Simulation summary

1. 2H-molybdenum ditelluride, substitutional bismuth on the molybdenum site: r2SCAN+rVV10 (remark: this charge state isn't settled) bismuth Bader net charge at a total defect charge of +1 0.74 e, bismuth Bader net charge at a total defect charge of 0 0.75 e, bismuth Bader net charge at a total defect charge of -1 0.70 e
2. clean (110)-oriented GaSb surface, reaction Bi (adatom) + Sb (top layer) → Bi (top layer) + Sb (adatom) (incorporation of an adatom), slab model with a 1.58 nm² lateral cell: r2SCAN+rVV10 Bader charge of the Bi adatom 0.06 e, net Bader charge of the top-layer Bi atom -0.13 e